| Compound | Symmetry | Theory | Remark | Alloy formation enthalpy from the P63/mcm parent compounds Zr5CdPb3 and Zr5ZnPb3 [meV atom⁻¹] |
|---|---|---|---|---|
| Zr10ZnCdPb6 | P-31m | HSE06 hybrid DFT | doubtful: it includes the strain energy of another functional's geometry | 3.584 |